First-principles data

- clean Cu(111) surface, surface Cu atom (bonded to 9 Cu, and to 2 C of the adsorbate; 0.2 Å above the adsorbate-free surface's top heavy atom) beside intact adsorbed (1,3-cyclohexadiene)(methylcyclopentadienyl)iridium, surface concentration Γ = 0.67 nm⁻²: r2SCAN+rVV10 (remark: partly dissociated, with a bond stretched by over 18%) smallest bond length d(Cu–Cu) 2.52 angstrom, longest Cu–Cu bond length 2.62 angstrom, smallest r(Cu–C) to the adsorbed species 2.29 angstrom, max. Cu-C bond length (substrate-adsorbate) 2.36 angstrom